DFT results

* PdCu3N (Pm-3m), Pt substituting for Pd, 1 in 8: rev-vdW-DF2 density of electronic states g(E) within roughly 0.4 eV on either side of the Fermi level 0.136 states/eV per atom
* β-beryllium oxide: mBJ median optical transition energy 16.87 eV
* MgCd3Se2Te2 (Cmm2), Au substituting for Cd (site 1 of 2), 1 in 12: r²SCAN lattice parameter a 8.804 Å, b-axis length 8.925 Å, c-axis length 6.341 Å, average distance from the dopant site to its 4 nearest neighbors 2.677 Å, per-atom volume change ΔV/V_0 -0.826 %
* trigonal RhBaSbO6 (P312, #149): PBEsol Voigt–Reuss–Hill shear modulus 36.03 GPa, VRH-averaged elastic modulus E 95.71 GPa, elastic modulus C11 187.4 GPa, elastic modulus C12 101.6 GPa
* BaBiS2F (P4/nmm): r²SCAN volume per atom 24.9 Å^3/atom
* orthorhombic calcium titanium oxide CaTi2O4 (Cmcm, #63): r2SCAN+D3(BJ)-ATM density of electronic states g(E) within roughly 0.4 eV on either side of the Fermi level 0.410 states/eV per atom
* Fe4Te3SeS4 (Cm): PET-OMat-S (machine-learned potential) incompressibility 102 GPa
* tetragonal Al2GaAsSb2(100) surface (I-4m2, #119), thickness t = 8.5 Å: PBEsol electron affinity 4.18 eV
* Ru3Rh (P63/mmc): r2SCAN+rVV10 density of electronic states g(E) within roughly 0.4 eV on either side of the Fermi level 0.872 states/eV per atom
* ThCr2Si2-type Co2RbSe2(101) surface, thickness t = 11.0 Å: HSE03 ionisation energy 4.52 eV
* Y-Zn-In compound Y2ZnIn, (110) film, approximately 8 Å thick, with Ga on the outermost In sites: r²SCAN E_vac − E_F 3.61 eV
* cubic niobium-tin, Ta atom occupying a Nb lattice site (Ta_Nb), on 1 of 24 sublattice sites: r2SCAN+SOC (remark: doubtful: it includes the strain energy of another functional's geometry) substitution energy 0.16 eV
* cubic Sr-Ca-Mg compound SrCa3Mg (Pm-3m, #221), Eu atom occupying a Sr lattice site (Eu_Sr), on 1 of 6 sublattice sites: PBEsol+U density of electronic states g(E) within roughly 0.4 eV on either side of the Fermi level 1.111 states/eV per atom, spin polarisation near the Fermi level 1.16 %, M_tot per cell 8.084 μB, maximum spin magnetic moment on a single atom 6.827 μB
* monoclinic rhodium cobalt selenide Rh2CoSe6(110) surface (C2/m, #12), thickness t = 3.6 Å: PBEsol E_surf 0.92 J/m2
* monoclinic indium aluminum gallium sulfide In2AlGaS4 (C2, #5): PET-OMat-S (machine-learned potential) heat of formation -0.70 eV per atom
* cubic Laves phase ytterbium dialuminide, neutral O interstitial (O_i), 24 atoms per supercell: r2SCAN+D3(BJ)-ATM (remark: doubtful: the average over energy may be far from the value at the Fermi level itself, and can even change the other way) density of electronic states g(E) within roughly 0.4 eV on either side of the Fermi level 2.921 states/eV per atom